Calculated properties

Formula & Space group & System & Functional & Remark & Result \\
\hline
CaMgAgY & F-43m, no. 216 & +2.4% uniaxial strain parallel to [110] & r2SCAN & - & electronic density of states near the Fermi level (within about 0.2 eV) 0.743 states/eV per atom; ⟨vF⟩ 4.506 10⁵ m/s; energy difference ΔE with respect to the unstrained lattice 2.655 meV atom⁻¹; stress along the uniaxial loading direction (positive for tension) 1.362 GPa \\
Mg₆ZnO₇ & I4/mmm, no. 139 & - & vdW-DF-cx & - & electron effective mass m* 0.41 mₑ \\
Sc₂BiAs & R-3m, no. 166 & - & optB88-vdW & - & electronic density of states near the Fermi level (within about 0.2 eV) 0.244 states/eV per atom; ⟨vF⟩ 5.468 10⁵ m/s \\
Ba₃Mg₃AsP₂H₃ & R3, no. 146 & - & r2SCAN & - & volume 21.7 Å³ per atom \\
ZrTeHBr & R3m, no. 160 & - & LDA & - & volume 20.0 Å³ per atom \\
TaPt2Ag & I4/mmm & - & r2SCAN & - & resistivity–mean free path product in the basal plane 29.92 10⁻¹⁶ Ω m²; bulk resistivity × MFP, c direction 24.73 10⁻¹⁶ Ω m² \\
Cu3Au-type HfIr₃ & - & +1.5% [001]/[110] shear strain & PBEsol & without LO-TO splitting & maximum zone-center phonon frequency (no LO-TO splitting) 180 cm^-1 \\
TiIrAl & P-62m, no. 189 & - & PBEsol & - & volume 14.9 Å³ per atom \\
MoAlO₄ & Cmmm, no. 65 & - & r2SCAN & - & volume 9.8 Å³ per atom \\
Hf₅FeS₆ & P-31m, no. 162 & - & optPBE-vdW & not the ground state & volume 17.0 Å³ per atom \\
AlB₂N₃ & I-4m2, no. 119 & at 3 GPa & optPBE-vdW & - & computed electronic band gap 3.43 eV \\
ScBi3Se2Te4 & Pm & - & optB88-vdW & - & electron effective mass m* 0.23 mₑ \\
Mg₂Cd₂Se₃S & Pmm2, no. 25 & - & PBEsol & doubtful & εs 29.2 \\
SrPd4Ag & F-43m & - & PET-MAD-S 1.6 (machine-learned potential) & - & formation energy from the elements -0.37 eV per atom \\
Co₄Si & I4/m, no. 87 & - & HSE06 & - & electronic density of states near the Fermi level (within about 0.2 eV) 0.228 states/eV per atom; spin polarization around the Fermi energy 15.91 %; largest on-site spin moment 1.833 μB \\
AgIn₂PSe₂ & I-4m2, no. 119 & -0.5% (001) biaxial strain & HSE06 & - & volume 27.3 Å³ per atom \\